Simulation summary

tetragonal Ti3P (space group I-4)
functional: DFT (r2SCAN)
imaginary part of the interband dielectric function at 0.5 eV: 81
imaginary part of the interband dielectric function at 0.75 eV: 54
imaginary part of the interband dielectric function at 1 eV: 39
imaginary part of the interband dielectric function at 1.25 eV: 36
imaginary part of the interband dielectric function at 1.5 eV: 30
imaginary part of the interband dielectric function at 2 eV: 21

hexagonal Sr2Mg6Au3 (space group P-62m)
functional: DFT (r2SCAN)
imaginary part of the interband dielectric function at 0.5 eV: 103
imaginary part of the interband dielectric function at 0.75 eV: 48
imaginary part of the interband dielectric function at 1 eV: 46
imaginary part of the interband dielectric function at 1.25 eV: 26
imaginary part of the interband dielectric function at 1.5 eV: 17
imaginary part of the interband dielectric function at 2 eV: 7.7

hexagonal Zr4InC2Te (space group P-6m2)
functional: DFT (r2SCAN)
imaginary part of the interband dielectric function at 3 eV: 11
imaginary part of the interband dielectric function at 5 eV: 10

orthorhombic Ni3Zn2Si (space group Cmmm)
functional: DFT (r2SCAN)
imaginary part of the interband dielectric function at 3 eV: 8.9
imaginary part of the interband dielectric function at 5 eV: 10

tetragonal Sr2AgSn8 (space group P4/mmm)
functional: DFT (r2SCAN)
imaginary part of the interband dielectric function at 0.5 eV: 127
imaginary part of the interband dielectric function at 0.75 eV: 89
imaginary part of the interband dielectric function at 1 eV: 82
imaginary part of the interband dielectric function at 1.25 eV: 47
imaginary part of the interband dielectric function at 1.5 eV: 28
imaginary part of the interband dielectric function at 2 eV: 16

hexagonal Ta6CrGa2 (space group P-62m)
functional: DFT (r2SCAN)
imaginary part of the interband dielectric function at 0.5 eV: 64
imaginary part of the interband dielectric function at 0.75 eV: 34
imaginary part of the interband dielectric function at 1 eV: 33
imaginary part of the interband dielectric function at 1.25 eV: 28
imaginary part of the interband dielectric function at 1.5 eV: 27
imaginary part of the interband dielectric function at 2 eV: 24

hexagonal Zr6MoBi2 (space group P-62m)
functional: DFT (r2SCAN)
imaginary part of the interband dielectric function at 0.5 eV: 83
imaginary part of the interband dielectric function at 0.75 eV: 55
imaginary part of the interband dielectric function at 1 eV: 46
imaginary part of the interband dielectric function at 1.25 eV: 34
imaginary part of the interband dielectric function at 1.5 eV: 26
imaginary part of the interband dielectric function at 2 eV: 22

tetragonal La2AgZn4Ga3 (space group P-4m2)
functional: DFT (r2SCAN)
imaginary part of the interband dielectric function at 3 eV: 12
imaginary part of the interband dielectric function at 5 eV: 8.1

monoclinic Pd2AuGa8 (space group C2/m)
functional: DFT (r2SCAN)
imaginary part of the interband dielectric function at 3 eV: 16
imaginary part of the interband dielectric function at 5 eV: 6.0

rhombohedral LuAu3Al7 (space group R-3c)
functional: DFT (r2SCAN)
imaginary part of the interband dielectric function at 3 eV: 22
imaginary part of the interband dielectric function at 5 eV: 6.8

monoclinic Sc2Ni2Si (space group C2/c)
functional: DFT (r2SCAN)
imaginary part of the interband dielectric function at 0.5 eV: 84
imaginary part of the interband dielectric function at 0.75 eV: 54
imaginary part of the interband dielectric function at 1 eV: 35
imaginary part of the interband dielectric function at 1.25 eV: 23
imaginary part of the interband dielectric function at 1.5 eV: 22
imaginary part of the interband dielectric function at 2 eV: 17

tetragonal SrRh2Ge2 (space group I4/mmm)
functional: DFT (r2SCAN)
imaginary part of the interband dielectric function at 3 eV: 14
imaginary part of the interband dielectric function at 5 eV: 6.0

Y2Ag2Sn3 (space group Cmcm)
functional: DFT (r2SCAN)
imaginary part of the interband dielectric function at 3 eV: 17
imaginary part of the interband dielectric function at 5 eV: 6.8

tetragonal NiAu2Zn5 (space group I4/mmm)
functional: DFT (r2SCAN)
imaginary part of the interband dielectric function at 0.5 eV: 56
imaginary part of the interband dielectric function at 0.75 eV: 52
imaginary part of the interband dielectric function at 1 eV: 44
imaginary part of the interband dielectric function at 1.25 eV: 22
imaginary part of the interband dielectric function at 1.5 eV: 12
imaginary part of the interband dielectric function at 2 eV: 14

hexagonal Rh7B3 (space group P6_3mc)
functional: DFT (r2SCAN)
imaginary part of the interband dielectric function at 3 eV: 13
imaginary part of the interband dielectric function at 5 eV: 8.0

rhombohedral Ca3Pt7Si2 (space group R-3m)
functional: DFT (r2SCAN)
imaginary part of the interband dielectric function at 3 eV: 9.2
imaginary part of the interband dielectric function at 5 eV: 5.5

tetragonal Ru2MnAl (space group P4/mmm)
functional: DFT (r2SCAN)
imaginary part of the interband dielectric function at 3 eV: 20
imaginary part of the interband dielectric function at 5 eV: 8.6

monoclinic ordered Hg0.2Cd0.8O (space group C2/m)
functional: DFT (r2SCAN)
imaginary part of the interband dielectric function at 0.5 eV: 0.07
imaginary part of the interband dielectric function at 0.75 eV: 0.08
imaginary part of the interband dielectric function at 1 eV: 0.08
imaginary part of the interband dielectric function at 1.25 eV: 0.11
imaginary part of the interband dielectric function at 1.5 eV: 1.2
imaginary part of the interband dielectric function at 2 eV: 2.7

cubic CaScNi4 (space group F-43m)
functional: DFT (r2SCAN)
imaginary part of the interband dielectric function at 3 eV: 13
imaginary part of the interband dielectric function at 5 eV: 7.2

tetragonal SrZn2Sn2 (space group I4/mmm)
functional: DFT (r2SCAN)
imaginary part of the interband dielectric function at 3 eV: 21
imaginary part of the interband dielectric function at 5 eV: 4.7

tetragonal ordered W5Ge0.5Si2.5 (space group I422)
functional: DFT (r2SCAN)
imaginary part of the interband dielectric function at 3 eV: 21
imaginary part of the interband dielectric function at 5 eV: 13

BaPdSb (space group P-6m2)
functional: r2SCAN+rVV10
imaginary part of the interband dielectric function at 0.5 eV: 2.1
imaginary part of the interband dielectric function at 0.75 eV: 7.8
imaginary part of the interband dielectric function at 1 eV: 26
imaginary part of the interband dielectric function at 1.25 eV: 4.0
imaginary part of the interband dielectric function at 1.5 eV: 1.8
imaginary part of the interband dielectric function at 2 eV: 11

tetragonal Ti3Co2Rh (space group P4/mmm)
functional: DFT (r2SCAN)
imaginary part of the interband dielectric function at 3 eV: 25
imaginary part of the interband dielectric function at 5 eV: 11

La2YCBi (space group P4/mmm)
functional: r2SCAN+rVV10
imaginary part of the interband dielectric function at 0.5 eV: 13
imaginary part of the interband dielectric function at 0.75 eV: 21
imaginary part of the interband dielectric function at 1 eV: 25
imaginary part of the interband dielectric function at 1.25 eV: 19
imaginary part of the interband dielectric function at 1.5 eV: 11
imaginary part of the interband dielectric function at 2 eV: 6.0

monoclinic Ag3Zn6Ga2 (space group C2/m)
functional: DFT (r2SCAN)
imaginary part of the interband dielectric function at 0.5 eV: 155
imaginary part of the interband dielectric function at 0.75 eV: 114
imaginary part of the interband dielectric function at 1 eV: 72
imaginary part of the interband dielectric function at 1.25 eV: 52
imaginary part of the interband dielectric function at 1.5 eV: 39
imaginary part of the interband dielectric function at 2 eV: 24

tetragonal MoRu3Ga2 (space group P4/mmm)
functional: DFT (r2SCAN)
imaginary part of the interband dielectric function at 3 eV: 22
imaginary part of the interband dielectric function at 5 eV: 10

Sc2Pt4InGe (space group Amm2)
functional: DFT (r2SCAN)
imaginary part of the interband dielectric function at 0.5 eV: 40
imaginary part of the interband dielectric function at 0.75 eV: 26
imaginary part of the interband dielectric function at 1 eV: 27
imaginary part of the interband dielectric function at 1.25 eV: 30
imaginary part of the interband dielectric function at 1.5 eV: 28
imaginary part of the interband dielectric function at 2 eV: 18

monoclinic Ba2ScMg2Bi4 (space group C2/m)
functional: r2SCAN+rVV10
imaginary part of the interband dielectric function at 0.5 eV: 4.9
imaginary part of the interband dielectric function at 0.75 eV: 3.6
imaginary part of the interband dielectric function at 1 eV: 5.6
imaginary part of the interband dielectric function at 1.25 eV: 6.5
imaginary part of the interband dielectric function at 1.5 eV: 9.3
imaginary part of the interband dielectric function at 2 eV: 11

tetragonal Ti2MnPt (space group P4/mmm)
functional: DFT (r2SCAN)
imaginary part of the interband dielectric function at 0.5 eV: 18
imaginary part of the interband dielectric function at 0.75 eV: 15
imaginary part of the interband dielectric function at 1 eV: 25
imaginary part of the interband dielectric function at 1.25 eV: 27
imaginary part of the interband dielectric function at 1.5 eV: 27
imaginary part of the interband dielectric function at 2 eV: 27

tetragonal ZnAlSn2As4 (space group I-42m)
functional: r2SCAN+rVV10
imaginary part of the interband dielectric function at 3 eV: 10
imaginary part of the interband dielectric function at 5 eV: 12

ScAgZn4 (space group P6/mmm)
functional: DFT (r2SCAN)
imaginary part of the interband dielectric function at 0.5 eV: 80
imaginary part of the interband dielectric function at 0.75 eV: 79
imaginary part of the interband dielectric function at 1 eV: 45
imaginary part of the interband dielectric function at 1.25 eV: 30
imaginary part of the interband dielectric function at 1.5 eV: 17
imaginary part of the interband dielectric function at 2 eV: 13

tetragonal Pd12InBi3 (space group P4/mmm)
functional: DFT (r2SCAN)
imaginary part of the interband dielectric function at 3 eV: 12
imaginary part of the interband dielectric function at 5 eV: 6.8